Simulation summary

LaTeCl in P4/nmm was studied in hybrid DFT (HSE06), where its computed band-gap energy equals 1.19 eV.